orthorhombic WRh3 in Pmmn, #59
functional: DFT-LDA
calculated band gap: 0.00 eV